First-principles data

Compound	Case	Theory	Remark	Segregation energy from an interstitial site in bulk NiSi2 (negative if bound) [eV]
interstitial fluorine at the (210)[001] Σ5 symmetric tilt grain boundary of fluorite NiSi2	most stable interstitial site that displaces no host atom, one solute atom per 1.30 nm²	r2SCAN	not checked against measurements; it's nearly two separate defects in one place	-2.13